| Crystal | Space group | Theory | Shear modulus [GPa] | Elastic modulus (E) [GPa] | measured |
|---|---|---|---|---|---|
| La2Th2Pu | Immm | r2SCAN+rVV10 | 24.1 | 58 | - |
| Ni2Be3B | P63/mmc | r2SCAN meta-GGA | 143 | 348 | - |
| Ti2VCN2 | R3m | r2SCAN meta-GGA | 191 | 471 | - |
| Tl3SrBiTe4 | Cm | r2SCAN+rVV10 | 7 | 19 | - |
| Sc2RuCd | Pm-3m | r2SCAN+rVV10 | 45.9 | 121 | - |
| MoS2 | I-42d | r2SCAN+D4 | 11 | 27 | MoS2 (phase not stated): Young's modulus = 270 GPa (single and few-layer) |
| MgVMo3N6 | P-31m | r2SCAN meta-GGA | 157 | 389 | - |
| MoRe2Os5C2 | P-6m2 | r2SCAN meta-GGA | 266 | 657 | - |
| BaU2O6 | Pnma | r2SCAN+U | 47 | 122 | - |
| HfMo4C5 | I4/m | r2SCAN meta-GGA | 141 | 362 | - |
| SnSb2Te4 | R-3m | r2SCAN+rVV10 | 23 | 55 | - |
| K3CrMn2P3 | Cmme | r2SCAN meta-GGA | 22 | 54 | - |
| BaCu2S2 | I41/amd | r2SCAN meta-GGA | 12 | 34 | - |
| Li2Lu3HfTa2O11N | P1 | r2SCAN meta-GGA | 70 | 182 | - |
| Mn5TeCl9 | P21212 | r2SCAN meta-GGA | 20 | 52 | - |
| Heusler-type Mn3Si | - | r2SCAN meta-GGA | 81 | 213 | - |